MgAl2B6 (space group P6/mmm), (10-10) face, 13.6 Å thick / r2SCAN meta-GGA / surface energy 2.8 J/m2
TiNb2Mo (space group F-43m), (110) face, 9.1 Å thick / r2SCAN meta-GGA / surface energy 2.2 J/m2
BaRu2Ge2 (space group Fddd), (010) face, 7.9 Å thick / PET-OMat-S (machine-learned potential) / surface energy 1.3 J/m2
In2Ga2AlSb5 (space group I-4m2), (100) surface, 8.9 Å film / HSE06 hybrid DFT / surface energy 0.5 J/m2
TiFeSi (space group Pnma), (010) surface, 5.8 Å film / r2SCAN meta-GGA (remark: doubtful: it includes the strain energy of another functional's geometry) / surface energy 2.9 J/m2
Pd3Cu2 (space group P4/mmm), (001) face, 9.0 Å thick / optB88-vdW (remark: doubtful: it includes the strain energy of another functional's geometry) / surface energy 1.8 J/m2
Zr3PdZn2 (space group P4/mmm), (110) face, 9.4 Å thick / DFT (PBEsol) / surface energy 1.8 J/m2
Mo2Si3C5 (space group Imm2), (010) surface, 22.9 Å film / MS1 (remark: doubtful: it includes the strain energy of another functional's geometry) / surface energy 1.6 J/m2
AgSO4 (space group I-4), (100) surface, 5.9 Å film / DFT-LDA / surface energy 0.3 J/m2
IrIn5 (space group I4/mcm), (100) surface, 7.1 Å film / optB88-vdW (remark: doubtful: it includes the strain energy of another functional's geometry) / surface energy 0.7 J/m2
Ni4AgAl5 (space group P4/mmm), (110) face, 4.1 Å thick / HSE03 (remark: doubtful: it includes the strain energy of another functional's geometry) / surface energy 1.5 J/m2
Cu2Ni3Ge2 (space group R-3m), (10-11) face, 10.1 Å thick / HSE06 hybrid DFT (remark: doubtful: it includes the strain energy of another functional's geometry) / surface energy 1.9 J/m2